{"formula": "In2GaAlSb4", "sg": "P3m1", "xc": "DFT-PBEsol", "lowest optical phonon at the zone centre (negative if imaginary) [cm⁻¹]": 26.36}
{"formula": "Ni6Al5Pb", "sg": "Cmmm", "xc": "DFT-PBEsol", "lowest optical phonon at the zone centre (negative if imaginary) [cm⁻¹]": 53.31}
{"formula": "zinc metasilicate", "sg": "Cmcm", "measured": "ZnSiO3 (amorphous): refractive index 1.65 (at 589 nm)", "xc": "DFT-PBEsol", "lowest optical phonon at the zone centre (negative if imaginary) [cm⁻¹]": 83.99, "mean electronic relative permittivity": 4.194, "onset of strong absorption (10 per μm) [eV]": 4.631, "reflectance at 589 nm [%]": 12.46, "refractive index at 589 nm": 2.091, "extinction coefficient at 589 nm": 0.000}
{"formula": "Ca4AsSe2Cl", "sg": "I4/mmm", "xc": "DFT-PBEsol", "lowest optical phonon at the zone centre (negative if imaginary) [cm⁻¹]": 84.74}